{"formula": "Ag32Sn7OsSe32", "sg": "Cm", "xc": "r²SCAN+rVV10", "density [g/cm³]": 6.71, "energy relative to competing phases [meV/atom]": 59, "cohesive energy per atom [eV per atom]": 3.23}
{"formula": "Hf4N3", "sg": "R3m", "xc": "LDA", "density [g/cm³]": 14.14, "energy relative to competing phases [meV/atom]": 44, "DOS at the Fermi level [per eV per atom]": 0.65}
{"formula": "Nb₂C (niobium carbide)", "sg": "Pnma", "xc": "r²SCAN+rVV10", "density [g/cm³]": 7.83, "energy relative to competing phases [meV/atom]": -64, "cohesive energy per atom [eV per atom]": 7.69, "DOS at the Fermi level [per eV per atom]": 0.20, "expt.": "Nb2C (Fe2N type, P63/mmc): density = 7800 kg/m³; Nb2C (hexagonal, P63/mmc): cohesive energy = 8.1 eV per atom (atomization energy from thermochemical data at 298 K)"}
{"formula": "BaSi (barium silicide)", "sg": "Cmcm", "xc": "r²SCAN+rVV10", "density [g/cm³]": 4.42, "energy relative to competing phases [meV/atom]": -27, "cohesive energy per atom [eV per atom]": 4.08, "DOS at the Fermi level [per eV per atom]": 0.25, "expt.": "density = 4.433 g/cm³ (X-ray)"}
{"formula": "MgLi₂GeO₄", "sg": "Pmn2₁", "case": "spin polarization neglected", "xc": "r²SCAN+U", "density [g/cm³]": 3.38}
{"formula": "Bi₈Te₉ (bismuth telluride)", "sg": "R-3m", "xc": "r²SCAN+rVV10", "density [g/cm³]": 7.88, "energy relative to competing phases [meV/atom]": 1, "cohesive energy per atom [eV per atom]": 2.76, "DOS at the Fermi level [per eV per atom]": 0.01}
{"formula": "Ti-Ta-Fe-Al compound TiTa₂Fe₈Al", "sg": "P3m1", "xc": "r²SCAN", "density [g/cm³]": 9.32, "energy relative to competing phases [meV/atom]": 38, "cohesive energy per atom [eV per atom]": 5.26, "DOS at the Fermi level [per eV per atom]": 0.64}
{"formula": "Ni₇InS₁₆ (nickel indium sulfide)", "sg": "R-3", "xc": "r²SCAN", "density [g/cm³]": 4.48, "energy relative to competing phases [meV/atom]": 50, "cohesive energy per atom [eV per atom]": 3.83, "DOS at the Fermi level [per eV per atom]": 0.26}
{"formula": "Dy-Sc-Pt-Cu compound DyScPtCu", "sg": "Pmc2₁", "xc": "r²SCAN", "density [g/cm³]": 9.74, "energy relative to competing phases [meV/atom]": 39, "DOS at the Fermi level [per eV per atom]": 0.62}
{"formula": "Pt-Cu compound Pt₅Cu₆", "sg": "R-3m", "xc": "r²SCAN", "density [g/cm³]": 15.22, "energy relative to competing phases [meV/atom]": 16, "cohesive energy per atom [eV per atom]": 4.87, "DOS at the Fermi level [per eV per atom]": 0.37}
{"formula": "Cr₄₇C₄₈Sb", "sg": "P-62m", "xc": "r²SCAN", "density [g/cm³]": 6.56, "energy relative to competing phases [meV/atom]": 156, "cohesive energy per atom [eV per atom]": 5.39, "DOS at the Fermi level [per eV per atom]": 0.32}
{"formula": "CdTa2O6", "sg": "Pbcn", "xc": "r²SCAN+rVV10", "density [g/cm³]": 8.54, "energy relative to competing phases [meV/atom]": -15, "cohesive energy per atom [eV per atom]": 6.69}
{"formula": "LaCu5Si3", "sg": "Pnma", "xc": "r²SCAN", "density [g/cm³]": 6.78, "energy relative to competing phases [meV/atom]": 83, "cohesive energy per atom [eV per atom]": 4.47, "DOS at the Fermi level [per eV per atom]": 0.27}
{"formula": "NaTaO₃ (sodium tantalum oxide)", "sg": "R3c", "xc": "r²SCAN", "density [g/cm³]": 7.07, "energy relative to competing phases [meV/atom]": -53, "cohesive energy per atom [eV per atom]": 6.41, "expt.": "NaTaO3 (perovskite type, Pnma): density = 7.119 g/cm³ (X-ray cell volume)"}
{"formula": "columbite-type MgV2O6", "sg": "Pbcn", "xc": "r²SCAN", "density [g/cm³]": 4.07, "energy relative to competing phases [meV/atom]": 21, "cohesive energy per atom [eV per atom]": 5.78}
{"formula": "Bi₄O₉B₂", "sg": "P2₁/c", "xc": "r²SCAN", "density [g/cm³]": 8.12, "energy relative to competing phases [meV/atom]": -13, "cohesive energy per atom [eV per atom]": 4.90}
{"formula": "Sc₆Te₂S₃", "sg": "C2/m", "xc": "r²SCAN", "density [g/cm³]": 4.27, "energy relative to competing phases [meV/atom]": 99, "cohesive energy per atom [eV per atom]": 4.97, "DOS at the Fermi level [per eV per atom]": 0.45}
{"formula": "Sc₈CN₃", "sg": "R-3m", "xc": "r²SCAN", "density [g/cm³]": 3.50, "energy relative to competing phases [meV/atom]": 25, "cohesive energy per atom [eV per atom]": 5.74, "DOS at the Fermi level [per eV per atom]": 0.59}
{"formula": "LiNiFeO₄ (lithium nickel iron oxide)", "sg": "C2/c", "xc": "r²SCAN+U", "density [g/cm³]": 4.49, "energy relative to competing phases [meV/atom]": 63}
{"formula": "Cu(BF4)F", "sg": "C2/c", "xc": "r²SCAN", "density [g/cm³]": 3.29, "energy relative to competing phases [meV/atom]": -34, "cohesive energy per atom [eV per atom]": 4.60}
{"formula": "Th2Zr2N3", "sg": "C2/m", "xc": "r²SCAN", "density [g/cm³]": 9.54, "energy relative to competing phases [meV/atom]": 74, "cohesive energy per atom [eV per atom]": 6.91, "DOS at the Fermi level [per eV per atom]": 0.42}
{"formula": "Bi7V8WO32", "sg": "P1", "xc": "r²SCAN", "density [g/cm³]": 6.64, "energy relative to competing phases [meV/atom]": 62, "cohesive energy per atom [eV per atom]": 5.27}
{"formula": "Cd", "sg": "Fm-3m", "case": "spin polarization neglected", "xc": "r²SCAN", "density [g/cm³]": 8.60, "cohesive energy per atom [eV per atom]": 1.05, "DOS at the Fermi level [per eV per atom]": 0.342, "expt.": "Cd (P63/mmc): density = 8.64 g/cm³ (given as specific gravity); Cd (hcp, P63/mmc): cohesive energy = 1.16 eV per atom (0 K)"}
{"formula": "CdMg₂TeSe₂", "sg": "P6₃mc", "xc": "r²SCAN+rVV10", "density [g/cm³]": 4.28, "energy relative to competing phases [meV/atom]": 61, "cohesive energy per atom [eV per atom]": 3.24}
{"formula": "La₅Ir₂O₁₂ (lanthanum iridium oxide)", "sg": "C2/m", "xc": "r²SCAN", "density [g/cm³]": 7.20, "energy relative to competing phases [meV/atom]": -24, "cohesive energy per atom [eV per atom]": 6.39}
{"formula": "Sr₂CN₂F₂", "sg": "Cmce", "xc": "r²SCAN+rVV10", "density [g/cm³]": 4.08, "energy relative to competing phases [meV/atom]": 6, "cohesive energy per atom [eV per atom]": 5.69}
{"formula": "Rh-Pd compound RhPd₃", "sg": "I4/mmm", "xc": "r²SCAN", "density [g/cm³]": 11.87, "energy relative to competing phases [meV/atom]": 58, "cohesive energy per atom [eV per atom]": 4.38, "DOS at the Fermi level [per eV per atom]": 0.87}
{"formula": "Ba₃As₂P", "sg": "P-62m", "xc": "r²SCAN+rVV10", "density [g/cm³]": 4.72, "energy relative to competing phases [meV/atom]": 9, "cohesive energy per atom [eV per atom]": 4.01}
{"formula": "Sr₅Ag₂O₈ (strontium silver oxide)", "sg": "I4/mmm", "xc": "r²SCAN", "density [g/cm³]": 5.78, "energy relative to competing phases [meV/atom]": -12, "cohesive energy per atom [eV per atom]": 4.62}
{"formula": "Pt-Ag-Al compound Pt₉Ag₁₇Al", "sg": "R3m", "xc": "r²SCAN", "density [g/cm³]": 13.65, "energy relative to competing phases [meV/atom]": 56, "cohesive energy per atom [eV per atom]": 3.93, "DOS at the Fermi level [per eV per atom]": 0.35}
{"formula": "Na2Al2O(BO3)2", "sg": "P-31c", "xc": "r²SCAN", "density [g/cm³]": 2.53, "energy relative to competing phases [meV/atom]": 12, "cohesive energy per atom [eV per atom]": 5.97, "expt.": "density = 2.532 g/cm³ (trigonal, powder, calculated from X-ray cell, X-ray Rietveld refinement)"}
{"formula": "Rh₆MgSiAs₃", "sg": "P-6m2", "xc": "r²SCAN", "density [g/cm³]": 9.11, "energy relative to competing phases [meV/atom]": -10, "cohesive energy per atom [eV per atom]": 5.01, "DOS at the Fermi level [per eV per atom]": 0.43}